When KLiNb2O6 (R3) is calculated with BLYP, the hole effective mass (harmonic mean over directions) is 1.850 m0.